DFT results

formula; symmetry; theory; energy lowering from the most stable collinear to a spiral spin structure, calculated with generalised Bloch boundary conditions [meV per magnetic atom]; spin-spiral modulation wavelength with generalized Bloch boundary conditions [Å]
orthorhombic AgNiFeSnO₅; Pmn2₁, no. 31; LDA+U, by the generalised Bloch theorem; 7.1; 12
tetragonal Pt₂MnGa; I4/mmm, no. 139; LDA, by the generalised Bloch theorem; 2.4; 40